Computed values

| formula | symmetry | case | functional | remark | result |
|---|---|---|---|---|---|
| the reaction SiClF3* → SiClF2* + F* on Si/Ti-terminated C54-TiSi2(131) (axes a < b < c) | - | - | harmonic transition-state theory on rev-vdW-DF2 | this method missed its lab check on barriers; DFT didn't follow the whole path | log10 of the forward rate constant in s⁻¹ at 200 °C 9.8; log10 of the forward rate constant in s⁻¹ at 300 °C 10.3; log10 of the forward rate constant in s⁻¹ at 400 °C 10.6; 300 °C reverse rate constant per site at unit coverages, log10(k/s⁻¹) -5.8; log10 of the reactive sticking coefficient at 300 °C -1.0 |
| rearranged form of amorphous InGaZnO4 with OH, after adsorbing 3.4 HCl per nm² | - | removal of one surface atom as H2O(g), 1.16 nm² cell | RPBE//r2SCAN+rVV10 | not checked against measurements; a rebuilt layer, which a real surface needn't reach; an upper bound; one patch of a glass that a learned potential made | ΔE$_{removal}$ at the most favorable site found, with any ligands drawn from the surface 0.68 eV |
| zinc-blende Si$_{0.5}$Ge$_{0.5}$ | - | H at an interstitial site (H$_{\mathrm{i}}$), an ordered alloy, charge 0, spin 1/2, about C3v symmetry, nucleus: Si with 1 H at 1.58 Å and 4 Ge at 2.39 to 2.75 Å, 2.75 Å from the atom with the most spin | r2SCAN on HSE06 geometries | this charge is never the stable one; probably depends on the cell's size; sensitive to the k-mesh | Voronoi atomic spin population ρ 0.022 electrons |
| gaseous SO2 | - | name: sulfur dioxide | ωB97X-D3(BJ) | - | zero point energy (ZPE) 0.200 eV |
| ruthenium | P6$_{3}$/mmc | free-standing (10$\bar{1}$0) slab, 1.17 nm thick,, atomic layers: 10, termination: Ru on both faces, cut 0.78 Å above the adjacent layer, top-face adsorbate: ordered O, 8.7 at./nm², temperature: 300 K, transport direction: [0001] | PBEsol on rescaled r2SCAN geometries | not checked against measurements; functionals differ widely on its moments | Sharvin conductance per width G$_{Sh}$/W at a Fermi-level offset of -0.2 eV 12.9 G₀/nm; Sharvin conductance per width G$_{Sh}$/W at a Fermi-level offset of -0.1 eV 13.7 G₀/nm; Sharvin conductance per width G$_{Sh}$/W at a Fermi-level offset of +0.1 eV 12.6 G₀/nm; Sharvin conductance per width G$_{Sh}$/W at a Fermi-level offset of +0.2 eV 13.0 G₀/nm |
| H at the asymmetric 52.2° grain boundary (3 -4 0)/(2 -11 10) (Σ75) in bcc Mo | - | lowest arrangement found, 2.69 solute atoms per nm² | r2SCAN + Landauer transport | this method missed its lab check on pure metals' clean boundaries | solute-induced increase in specific grain boundary resistance 0.025 fΩ m²; specific resistance 0.969 fΩ m²; average electron reflection coefficient, incident from the (3 $\bar{4}$ 0) grain 53.7 %; average electron reflection coefficient, incident from the (2 $\bar{1}$1 10) grain 52.9 %; area-normalized Landauer conductance 0.5500 ×10¹⁵ S/m² |
| acid hydrolysis of the Si–N bond in the silicon nitride cluster model Si(OH)$_{3}$-N(SiH$_{3}$)$_{2}$ by H$_{3}$O⁺ in aqueous solution | - | 3 extra explicit H2O, [etchant] = 1 M, associative pathway | ωB97M-V/SMD//B3LYP-D4 | this method missed its lab check | E$_{el}$(reactant complex) − E$_{el}$(separated reactants) -40.3 kJ/mol; electronic energy change from the separated reactants to the first transition state (forming the Si-O bond) -10.2 kJ/mol; ΔE$_{elec}$ of the intermediate (adduct) vs. separated reactants -31.8 kJ/mol; electronic energy ΔE$_{el}$ of the second TS (H transfer with rupture of the Si–N bond) referenced to the infinitely separated reactants -8.8 kJ/mol; E$_{el}$(product complex) − E$_{el}$(separated reactants) -67.3 kJ/mol |
| the gas-phase ligand exchange Rh(CH2CHCHCH2)Cp + AlH3 → RhH(CH2CHCHCH2) + AlH2Cp | - | - | r2SCAN-D4//ωB97X-D3(BJ) | not checked against measurements; one step's saddle wasn't found in DFT | singlet TS enthalpy at 298 K with respect to the isolated reactants (step 1 of 2) 4.4 kJ/mol |